Calculated properties

Formula  System  Theory  Remark  Electron barrier (interface that the polarization points away from) [eV]  Electron barrier (interface that the polarization points toward) [eV]  Hole barrier (interface that the polarization points away from) [eV]  Hole barrier (interface that the polarization points toward) [eV]
wurtzite Al0.67Sc0.33N(0001) film sandwiched between Ti-terminated TiN(111) electrodes under short-circuit conditions  8 cation planes thick, ordered alloy with zigzag chains of the rarer cation, rock-salt TiN strained to fit the film, abrupt single-domain model, with Pt in place of the metal of the electrode's first plane at its top interface, polarized away from the top interface  TASK on r2SCAN+rVV10 geometries  the same calculation in HSE06 missed its lab check; the electrode is strained by up to 5.6%; an electrode reconstructed  2.13  2.11  1.84  1.85
shorted FeCAP made of (001)-oriented Pca21 Hf0.5Zr0.5O2 and (111)-oriented, tantalum-terminated TaN electrodes  8 cation planes thick, ordered alloy, rock-salt TaN strained to fit the film, abrupt single-domain model, polarization counted from cubic fluorite, with 1/2 H added for each outermost cation at its top interface, polarized away from the top interface  PBEsol on r2SCAN+rVV10 geometries  the same calculation in HSE06 missed its lab check  0.75  1.58  3.32  2.48
polar tetragonal (P4mm) PbTiO3(001) slab between the (001) faces of two short-circuited iridium electrodes  16 cation planes thick, ending in TiO2 below and PbO above, fcc Ir strained to fit the film, abrupt single-domain model, polarized toward the top interface  r2SCAN+rVV10  the same calculation in HSE06 missed its lab check  0.73  1.00  1.33  1.06
polar tetragonal (P4mm) KNbO3(001) slab between the (001) faces of two short-circuited gold electrodes  16 cation planes thick, ending in NbO2 below and KO above, fcc Au strained to fit the film, abrupt single-domain model, polarized toward the top interface, reached by spontaneous reversal from the opposite polarity  TASK on r2SCAN+rVV10 geometries  the same calculation in HSE06 missed its lab check; sensitive to the k-mesh; a band edge is near the Fermi level in r2SCAN+rVV10, so carriers may spill into the film  0.43  1.85  2.02  0.60